Computed values

the Au-Cu compound Au3Cu7 [C2/m] was studied in PET-OMAD-S (machine-learned potential), where its shear modulus (Hill average) equals 44.43 GPa, its Young's modulus (Hill average) equals 121.5 GPa, its Poisson's ratio (Hill average) equals 0.367, its longitudinal speed of sound in a polycrystal equals 4.012 km/s, its transverse speed of sound in a polycrystal equals 1.840 km/s and its elastic Debye temperature equals 261.8 K.

ScRe5 [C2/m] was studied in MACE-MPA-0 (machine-learned potential), where its shear modulus (Hill average) equals 98.76 GPa, its Young's modulus (Hill average) equals 269.0 GPa, its Poisson's ratio (Hill average) equals 0.362, its longitudinal speed of sound in a polycrystal equals 5.117 km/s, its transverse speed of sound in a polycrystal equals 2.379 km/s and its elastic Debye temperature equals 320.1 K.

Within SevenNet-l3i5 (machine-learned potential), LaZnAg3Si2 [Amm2] is found to have a shear modulus (Hill average) of 24.26 GPa, a Young's modulus (Hill average) of 66.71 GPa, a Poisson's ratio (Hill average) of 0.375, a longitudinal speed of sound in a polycrystal of 4.079 km/s, a transverse speed of sound in a polycrystal of 1.824 km/s and an elastic Debye temperature of 229.6 K.

Within PET-OMat-S (machine-learned potential), the Hf-Ti-Al compound HfTi3Al8 [Cm] is found to have a shear modulus (Hill average) of 72.76 GPa, a Young's modulus (Hill average) of 176.9 GPa, a Poisson's ratio (Hill average) of 0.216, a longitudinal speed of sound in a polycrystal of 6.651 km/s, a transverse speed of sound in a polycrystal of 4.004 km/s and an elastic Debye temperature of 518.9 K.

Within PET-OMAD-S (machine-learned potential), the Ca-Pd-Al-Ga compound CaPd5AlGa [Cmmm] is found to have a shear modulus (Hill average) of 51.63 GPa, a Young's modulus (Hill average) of 136.2 GPa, a highest zone-centre vibration of the computed cell of 353.2 cm⁻¹, an energy relative to the I4mm order of -0.413 meV/atom, a Poisson's ratio (Hill average) of 0.319 and a longitudinal speed of sound in a polycrystal of 4.643 km/s.

gillespite-type SrCrSi4O10 was studied in SevenNet-0 (machine-learned potential), where its shear modulus (Hill average) equals 31.80 GPa, its Young's modulus (Hill average) equals 84.23 GPa, its elastic constant C11 equals 163.2 GPa, its elastic constant C12 equals 72.31 GPa, its elastic constant C13 equals 50.55 GPa and its elastic constant C33 equals 89.79 GPa.

Y2CoNi4Ge3 (yttrium cobalt nickel germanide) [P-4m2] was studied in PET-OMat-S (machine-learned potential), where its shear modulus (Hill average) equals 40.79 GPa, its Young's modulus (Hill average) equals 110.3 GPa, its elastic constant C11 equals 171.6 GPa, its elastic constant C12 equals 77.99 GPa, its elastic constant C13 equals 115.4 GPa and its elastic constant C33 equals 174.7 GPa.

BaTiV2O8 (barium titanium vanadium oxide) [P-3m1] was studied in CHGNet 0.3.0 (machine-learned potential), where its shear modulus (Hill average) equals 15.47 GPa, its Young's modulus (Hill average) equals 42.25 GPa, its elastic constant C11 equals 99.11 GPa, its elastic constant C12 equals 59.08 GPa, its elastic constant C13 equals 29.67 GPa and its elastic constant C33 equals 63.04 GPa.

C22H12Te4 [P-1] was studied in rVV10, where its shear modulus (Hill average) equals 4.69 GPa, its Young's modulus (Hill average) equals 12.58 GPa and its Poisson's ratio (Hill average) equals 0.341.

the Hf-Ru-Co compound Hf4Ru3Co [Pmmm] was studied in PET-OMat-S (machine-learned potential), where its shear modulus (Hill average) equals 82.04 GPa, its Young's modulus (Hill average) equals 214.2 GPa, its Poisson's ratio (Hill average) equals 0.306, its longitudinal speed of sound in a polycrystal equals 4.692 km/s, its transverse speed of sound in a polycrystal equals 2.482 km/s and its elastic Debye temperature equals 322.7 K.

Within MACE-MPA-0 (machine-learned potential), ZrMnGe (zirconium manganese germanide) [I4/mmm] is found to have a shear modulus (Hill average) of 66.66 GPa, a Young's modulus (Hill average) of 166.5 GPa, an elastic constant C11 of 163.4 GPa, an elastic constant C12 of 78.95 GPa, an elastic constant C13 of 74.00 GPa and an elastic constant C33 of 219.5 GPa.

Pb5SnS5Se [P3m1] was studied in MACE-MPA-0 (machine-learned potential), where its shear modulus (Hill average) equals 22.28 GPa, its Young's modulus (Hill average) equals 57.65 GPa, its elastic constant C11 equals 76.56 GPa, its elastic constant C12 equals 28.37 GPa, its elastic constant C13 equals 36.54 GPa and its elastic constant C33 equals 63.12 GPa.

BeCu2PbSe4 (beryllium copper lead selenide) [Aem2] was studied in MACE-MPA-0 (machine-learned potential), where its shear modulus (Hill average) equals 17.31 GPa, its Young's modulus (Hill average) equals 46.85 GPa, its highest zone-centre vibration of the computed cell equals 465.0 cm⁻¹, its energy relative to the I-42m order equals 4.881 meV/atom, its Poisson's ratio (Hill average) equals 0.353 and its longitudinal speed of sound in a polycrystal equals 3.573 km/s.

Cd2PtO4 (cadmium platinum oxide) [Cmmm] was studied in MACE-MPA-0 (machine-learned potential), where its shear modulus (Hill average) equals 37.93 GPa, its Young's modulus (Hill average) equals 101.2 GPa, its Poisson's ratio (Hill average) equals 0.334, its longitudinal speed of sound in a polycrystal equals 4.406 km/s, its transverse speed of sound in a polycrystal equals 2.200 km/s and its elastic Debye temperature equals 300.3 K.

CoPt2Ni9 [P4/mmm] was studied in EAM (force field), where its shear modulus (Hill average) equals 73.04 GPa, its Young's modulus (Hill average) equals 195.3 GPa, its elastic constant C11 equals 255.9 GPa, its elastic constant C12 equals 173.2 GPa, its elastic constant C13 equals 172.6 GPa and its elastic constant C33 equals 248.0 GPa.

Within DFT (LDA), InMnGaBr6 (indium manganese gallium bromide) [P312] is found to have a shear modulus (Hill average) of 8.89 GPa, a Young's modulus (Hill average) of 23.76 GPa, an elastic constant C11 of 48.78 GPa, an elastic constant C12 of 25.60 GPa, an elastic constant C13 of 18.47 GPa and an elastic constant C33 of 21.75 GPa.

Within SevenNet-l3i5 (machine-learned potential), In2CN2O2 [P-3m1] is found to have a shear modulus (Hill average) of 15.33 GPa, a Young's modulus (Hill average) of 43.92 GPa, an elastic constant C11 of 149.0 GPa, an elastic constant C12 of 111.5 GPa, an elastic constant C13 of 90.53 GPa and an elastic constant C33 of 114.6 GPa.

Within N12, Cd3S2Se [R3m] is found to have a shear modulus (Hill average) of 17.16 GPa, a Young's modulus (Hill average) of 46.63 GPa, an elastic constant C11 of 80.79 GPa, an elastic constant C12 of 45.73 GPa and an elastic constant C13 of 37.95 GPa.

Within SevenNet-0 (machine-learned potential), MgCrO3 (magnesium chromium oxide) [Cmcm] is found to have a shear modulus (Hill average) of 21.17 GPa, a Young's modulus (Hill average) of 59.09 GPa, a Poisson's ratio (Hill average) of 0.396, a longitudinal speed of sound in a polycrystal of 6.553 km/s, a transverse speed of sound in a polycrystal of 2.720 km/s and an elastic Debye temperature of 376.3 K.

Within PET-OMat-S (machine-learned potential), the Nb-Ni compound Nb4Ni3 [P6/mmm] (constrained to the Nb4Au3 lattice) is found to have a shear modulus (Hill average) of 53.15 GPa, a Young's modulus (Hill average) of 133.8 GPa, an elastic constant C11 of 150.0 GPa, an elastic constant C12 of 57.57 GPa, an elastic constant C13 of 47.91 GPa and an elastic constant C33 of 239.3 GPa.

Within PET-MAD-S 1.6 (machine-learned potential), SnGeSc4Te8 [R3m] is found to have a shear modulus (Hill average) of 9.94 GPa, a Young's modulus (Hill average) of 27.57 GPa, an elastic constant C11 of 60.31 GPa, an elastic constant C12 of 31.70 GPa, an elastic constant C13 of 32.03 GPa and an elastic constant C33 of 54.29 GPa.

GeSn5N8 [F-43m] was studied in DFT-PBEsol, where its shear modulus (Hill average) equals 107.4 GPa, its Young's modulus (Hill average) equals 269.4 GPa, its elastic constant C11 equals 284.3 GPa, its elastic constant C12 equals 131.4 GPa and its elastic constant C44 equals 134.9 GPa.

Within N12, ZnGa2GeN4 [I-42m] is found to have a shear modulus (Hill average) of 107.0 GPa, a Young's modulus (Hill average) of 269.5 GPa, an elastic constant C11 of 269.0 GPa, an elastic constant C12 of 138.7 GPa and an elastic constant C13 of 147.2 GPa.

Within MACE-MPA-0 (machine-learned potential), Ga6N3P2As [Pmm2] is found to have a shear modulus (Hill average) of 37.10 GPa, a Young's modulus (Hill average) of 96.59 GPa, a Poisson's ratio (Hill average) of 0.302, a Vickers hardness (empirical estimate) of 5.602 GPa, a longitudinal speed of sound in a polycrystal of 5.079 km/s and a transverse speed of sound in a polycrystal of 2.706 km/s.